Simulation summary

* tetragonal Ga$_{5}$IrTi in P4/mmm, Hg at the Ga position ($\mathrm{Hg_{Ga}}$) (11-fold site), 1 in 20: DFT (r2SCAN) (remark: doubtful: the cells may differ in a second way, such as a distortion that only some of them made, so their differences needn't come from the stated change) density of states N(E) averaged over approximately E$_{F}$ ± 0.4 eV 0.359 states/eV per atom
* rhombohedral Hf$_{3}$N in R-3c, Ti at the Hf position ($\mathrm{Ti_{Hf}}$), 1 in 24: PET-OMAD-S (machine-learned potential) substitution energy 0.2 eV
* tetragonal AlWTi$_{2}$(110) surface in P4/mmm, 11.4 Å film: optB88-vdW calculated energy band gap 0.0 eV
* orthorhombic FeTaSi(100) surface in Pnma, 6.1 Å film: hybrid DFT (HSE06) magnetization M 0.9 Bohr magnetons per atom
* ZnIn2S2Se2 in P1, As substituting for Se (site 2 of 2), 1 in 10: DFT (LDA) net magnetic moment of the simulation cell (spin only) 1 Bohr magnetons, largest atomic spin magnetic moment 0.691 Bohr magnetons
* hexagonal Au$_{4}$LaBa(11-20) surface in P6/mmm, 9.5 Å film: hybrid DFT (HSE06) (remark: doubtful: it includes the strain energy of another functional's geometry) surface energy γ 0.8 J/m^2
* monoclinic In$_{2}$Au$_{2}$CuCo in C2/m: vdW-DF-cx density of states N(E) averaged over approximately E$_{F}$ ± 0.4 eV 0.464 states/eV per atom
* tetragonal Ir$_{4}$ZrCaSi$_{4}$ in P4/mmm: BEEF-vdW density of states N(E) averaged over approximately E$_{F}$ ± 0.4 eV 0.310 states/eV per atom
* cubic ordered Mg$_{0.75}$Cd$_{0.25}$Se in P-43m, As at the Se position ($\mathrm{As_{Se}}$), 1 in 16: DFT (r2SCAN) calculated largest E$_{g}$ near the Fermi energy 2.196 eV, calculated energy gap between occupied and unoccupied states 0.000 eV
* L12 Pd$_{3}$V: BEEF-vdW magnetization M 0.3 Bohr magnetons per atom
* monoclinic PdIrSr$_{4}$ in C2/c: DFT (r2SCAN) smallest interatomic separation 3.001 angstrom
* monoclinic In$_{6}$RhPt$_{7}$Sc$_{2}$ in Pm: hybrid DFT (HSE06) calculated energy band gap 0.0 eV
* cubic ordered Ta$_{0.5}$Nb$_{0.5}$W in Fm-3m, neutral Ta vacancy defect ($\mathrm{Vac_{Ta}}$), 32-atom cell, from the pure elements: hybrid DFT (HSE06) (remark: doubtful: it includes the strain energy of another functional's geometry) formation enthalpy 5.5 eV
* tetragonal Al$_{4}$NiPtRu$_{2}$(110) surface in P4/mmm, 4.3 Å film: r²SCAN+rVV10 calculated energy band gap 0.0 eV
* tetragonal ordered Cd$_{0.5}$Hg$_{0.5}$Te(110) surface in I-42d, 9.2 Å film: DFT (r2SCAN) surface energy γ 0.2 J/m^2
* tetragonal Nb$_{3}$TiC$_{2}$N$_{2}$(100) surface in I4/mmm, 10.9 Å film: DFT (r2SCAN) vacuum work function 3.4 eV
* cubic Ti$_{6}$CSb$_{2}$(101) surface in Fm-3m, 4.8 Å film: hybrid DFT (HSE06) (remark: doubtful: it includes the strain energy of another functional's geometry) surface energy γ 1.5 J/m^2
* TiCr2Mn in F-43m, neutral Mn-on-Cr antisite (next to 4 Cr and 4 Mn), 32-atom cell, from the pure elements: AM05 (remark: doubtful: it includes the strain energy of another functional's geometry) formation enthalpy -0.1 eV
* MgYAg6 in C2/m, neutral Ag vacancy (next to 8 Ag, 3 Mg and 1 Y), 32-atom cell, from the pure elements: hybrid DFT (HSE06) (remark: doubtful: it includes the strain energy of another functional's geometry) formation enthalpy 0.8 eV
* tetragonal InPt$_{2}$Sc$_{2}$ in P4/mbm, neutral Pt vacancy defect ($\mathrm{Vac_{Pt}}$), 30-atom cell: optB88-vdW density of states N(E) averaged over approximately E$_{F}$ ± 0.4 eV 0.675 states/eV per atom
* orthorhombic AgCNS in Pnnm, Sb at the S position ($\mathrm{Sb_{S}}$), 1 in 16: mBEEF net magnetic moment of the simulation cell (spin only) 1 Bohr magnetons, largest atomic spin magnetic moment 0.220 Bohr magnetons
* Ca4N2ClI in R-3m, (11-20) surface, 3.7 Å film: SOGGA VBM depth below vacuum 3.1 eV
* orthorhombic Al$_{3}$Ni$_{3}$Co in Imm2: hybrid DFT (HSE06) density of states N(E) averaged over approximately E$_{F}$ ± 0.2 eV 0.309 states/eV per atom, near-E$_{F}$ spin polarization -2.75 %, largest atomic spin magnetic moment 1.901 Bohr magnetons
* monoclinic PtSn$_{2}$ZrSe$_{8}$ in C2: DFT (r2SCAN) direction-averaged hole mass m$_{h}$ (harmonic mean) 0.449 m₀
* tetragonal Y$_{3}$Ge$_{2}$(101) surface in P4/mbm, 5.5 Å film: hybrid DFT (HSE06) (remark: doubtful: it includes the strain energy of another functional's geometry) surface energy γ 1.4 J/m^2
* monoclinic Mg$_{4}$CaSrO$_{6}$ in C2/m: DFT (r2SCAN) mean interatomic distance between strontium and its 8 nearest neighbouring atoms 2.641 angstrom, mean interatomic distance between calcium and its 8 nearest neighbouring atoms 2.630 angstrom
* trigonal MoWTa$_{2}$Se$_{8}$ in P3m1, I at the Se position ($\mathrm{I_{Se}}$) (site 1 of 8), 1 in 24: r²SCAN+SOC density of states N(E) averaged over approximately E$_{F}$ ± 0.4 eV 0.311 states/eV per atom
* cubic Th$_{3}$As$_{4}$ in I-43d: TASK median photon energy hν for optical transitions 3.452 eV
* tetragonal AlMn$_{2}$Si in P4/mmm, Ga at the Si position ($\mathrm{Ga_{Si}}$), 1 in 8: hybrid DFT (HSE06) density of states N(E) averaged over approximately E$_{F}$ ± 0.4 eV 0.392 states/eV per atom, near-E$_{F}$ spin polarization -44.93 %, net magnetic moment of the simulation cell (spin only) 46.86 Bohr magnetons, largest atomic spin magnetic moment 3.129 Bohr magnetons
* rhombohedral Cd$_{5}$SSe$_{3}$Te in R3m: hybrid DFT (HSE06) calculated energy band gap 0.8 eV
* Zr4Zn3Al in P4/mmm, neutral B interstitial, 32-atom cell, from the pure elements: BLYP (remark: doubtful: it includes the strain energy of another functional's geometry) formation enthalpy 0.4 eV
* Cs2Rb4Au6Sb3As in Pm: r²SCAN0 calculated energy band gap 2.3 eV